Task: estimate the r²SCAN+rVV10 result for Ga₂O₂NCl₅ (#2).
Answer: G 4 GPa and tensile modulus 11 GPa

Q: What does r2SCAN give for CdTiN2 (Pna21)?
A: The atomic volume is 13.9 Å³/atom.

Q: What does r²SCAN, with HSE06's ε∞ give for RuTiYO₆ (#11)?
A: The max. Gamma-point phonon frequency (incl. LO/TO splitting) is 841 1/cm and the zero-frequency birefringence is 1.65.

Q: What does r²SCAN+rVV10 give for KB₁₂N₁₅ (#1)?
A: The heat of formation is -1.21 eV/atom.

Q: What does r²SCAN+rVV10 give for AlSiSe (#166)?
A: The theoretical electronic band gap is 1.39 eV.

Task: estimate the r²SCAN+D4 result for GeTe (011) (#62).
Answer: specific surface energy 0.30 J m⁻²

Task: estimate the r2SCAN result for Y2S3 (P63/m).
Answer: magnetic moment 0.00 μB/atom

Task: estimate the a learned potential, harmonic, on a structure that the potential relaxed and DFT didn't result for GaYPr₄ (#123) (element: Y).
Answer: MLIP-predicted lowest ω_opt(Γ) (< 0 if imaginary) 49 1/cm, maximum phonon frequency at Γ from a machine-learned interatomic potential (no NAC) 138 1/cm, lowest cell-doubling zone-boundary phonon frequency (MLIP, imaginary modes shown as negative) -23 1/cm, largest imaginary phonon frequency from a machine-learning potential (given as negative, 0 if none) -23 1/cm and upper limit of the phonon spectrum predicted by an ML potential 158 1/cm

Q: What does r²SCANh give for Ba2SrRuH6O (P4/mbm)?
A: The theoretical direct gap Eg^dir is 3.65 eV, the calculated density is 5.26 g/cm3 and the energy relative to competing phases is 91 meV atom⁻¹.

Task: estimate the r2SCAN result for Nb₃ZrN₄ (#187).
Answer: calculated density 7.90 g/cm3, energy relative to competing phases 137 meV atom⁻¹, cohesive energy 6.86 eV/atom and electronic density of states at the Fermi level N(EF) 0.42 per eV per atom

Task: estimate the r2SCAN result for Zn₂IrRh₃Hf₂ (#224).
Answer: magnetic moment 0.00 μB/atom

Q: What does r2SCAN give for rutile TiO2 (P42/mnm)?
A: The ε∞ is 7.00, the wavenumber of the lowest optical phonon at the Γ point is 75 1/cm and the max. Gamma-point phonon frequency (incl. LO/TO splitting) is 811 1/cm.
In the lab, TiO2 (P42/mnm) shows an electronic permittivity of 7 (rutile).

Task: estimate the r²SCAN+rVV10 result for TaHgBa₂O₆ (#225).
Answer: magnetic moment 0.00 μB/atom

Q: What does PBEsol give for Ni₇Co₅ (#65)?
A: The mean current spin polarization ⟨P⟩ (e-ph scattering only) is 93 %, the phonon-limited current spin polarization P, maximized over direction is 96 %, the magnitude of the mean phonon-limited current spin polarization is 93 % and the smallest principal value of the phonon-limited resistivity tensor at 300 K is 1.95 uOhm cm.

Task: estimate the r2SCAN result for ZrSc₆N₇ (#148).
Answer: calculated density 4.75 g/cm3, energy relative to competing phases -3 meV atom⁻¹, cohesive energy 6.71 eV/atom and electronic density of states at the Fermi level N(EF) 0.11 per eV per atom

Q: What does r2SCAN give for TaHf₂N₃ (#194)?
A: The atomic volume is 11.2 Å³/atom.

Q: What does r2SCAN give for CuMg₂ (#70)?
A: The calculated density is 3.50 g/cm3, the energy relative to competing phases is -32 meV atom⁻¹, the cohesive energy is 2.53 eV/atom and the electronic density of states at the Fermi level N(EF) is 0.28 per eV per atom.

Task: estimate the HSEsol result for KNa11Al4F24 (R3).
Answer: atomic volume 12.0 Å³/atom

Task: estimate the r2SCAN result for rutile-type RuO₂.
Answer: heat of formation -1.19 eV/atom
Experiment gives RuO2 (P42/mnm) a formation enthalpy of -72.8 kcal/mol (298 K).

Task: estimate the r2SCAN result for MgSi₂O₅ (#13) (remark: without LO-TO splitting).
Answer: highest optical phonon frequency at Γ 1209 1/cm

Q: What does Boltzmann equation in the hybrid HSE06 give for zeta-V₂O₅ (temperature: 300)?
A: The average κL at 300 K (HSE06, BTE) is 4.00 W/(m·K), the HSE06 lattice thermal conductivity along the least conductive direction at 300 K is 1.88 W/(m·K), the HSE06 anisotropy ratio (max/min) of the lattice thermal conductivity at 300 K is 3.4, the mean relative phonon linewidth at 300 K (HSE06) is 3.2 % and the wave-like tunneling fraction of κL at 300 K from the Boltzmann transport equation with HSE06 is 13.90 %.
In experiments on V2O5 (Pmmn), the thermal conductivity is 4.4 W/(m K) (298 K).

Task: estimate the r2SCAN result for NiNb₄Ge (103) (#97) (non-spin-polarized).
Answer: specific surface energy 2.58 J m⁻²

Q: What does r²SCAN+rVV10 give for YCsO₂ (#166)?
A: The calculated density is 5.77 g/cm3, the energy relative to competing phases is -57 meV atom⁻¹ and the cohesive energy is 5.67 eV/atom.

Task: estimate the r2SCAN result for CoV (#51) (non-spin-polarized).
Answer: atomic volume 11.5 Å³/atom